compound, space group, system, functional, result
C₆H₁₄Cl₄CoN₂, "P2₁/c, monoclinic", -, r²SCAN+rVV10, largest spin moment on one atom 2.535 μB
AsSe₂Sn, "P2₁/m, monoclinic", -, HSE, density of states within about 0.2 eV of the Fermi level 0.162 states/eV per atom
Pt₈V, "I4/mmm, tetragonal", -, LDA, density of states within about 0.2 eV of the Fermi level 1.024 states/eV per atom
ordered Ba₀.₂₅Sr₀.₇₅O₂, "Fmmm, orthorhombic", uniaxial strain ∥ [001]: -3%, HSE, longest distance from Sr to its first shell of neighbours 2.635 Å; mean transverse strain 0.738 %